Calculated properties

MS-B86bl run on Mg4PtPdGe2 (magnesium platinum palladium germanide) [P-6m2], (11-20) surface plane, slab thickness = 10.9 Å (remark: doubtful: it includes the strain energy of another functional's geometry) finished: specific surface energy = 0.9 J m-2
revPBE0 run on ordered In0.75Al0.25P0.75Sb0.25 [Pm], Bi on the Sb site, site fraction 1/4 finished: computed largest eigenvalue gap in the neighborhood of the Fermi level = 1.101 eV, computed E_LUMO − E_HOMO = 1.101 eV